DFT results

According to r²SCAN+rVV10, C2H4Cl2Pt (P-1, no. 2) has a calculated least direct gap of 2.50 eV and a calculated band gap with spin-orbit coupling of 2.34 eV.